crystal & symmetry & system & theory & remark & calculated band gap [eV] \\
\hline
monoclinic CrMg2N4Zr & No. 10 & - & rVV10 & - & 0.00 \\
BaLi4P2 & R-3m & - & HSEsol & - & 1.28 \\
monoclinic ordered BiSbSe0.5Te2.5 & No. 8 & - & HSE06@PBE & - & 0.59 \\
trigonal Bi2Zn & No. 164 & [1-100], [0001] shear strain component = +3.6% & TPSS & - & 0.00 \\
tetragonal LiO4ScZn2 & No. 82 & - & HSE06 hybrid DFT & - & 4.51 \\
Hf2SnSe6 & C2/m & +5.4% shear strain between [010] and [100] & HSE06 hybrid DFT & - & 0.85 \\
rhombohedral Ag2HfO6W & No. 146 & - & HSE06 hybrid DFT & - & 3.63 \\
tetragonal ordered Ga0.5In0.5P0.5As0.5 & No. 119 & - & r²SCAN+D3(BJ) & - & 0.54 \\
tetragonal ordered Ba0.5Ca0.5ZrO3 & No. 123 & lattice fixed to that of BaCaTi2O6 & HSE06 hybrid DFT & - & 5.14 \\
InTeCl & C2/m & - & HSE06 hybrid DFT & doubtful: the cells may differ in a second way, such as a distortion that only some of them made, so their differences needn't come from the stated change & 2.07 \\
monoclinic CNNbW & No. 6 & -1.5% (001) biaxial strain, out-of-plane dimension fixed & rev-vdW-DF2 & - & 0.00 \\
cubic Cl3KNi & No. 221 & - & PBEsol+DMFT & not the ground state & 3.85 \\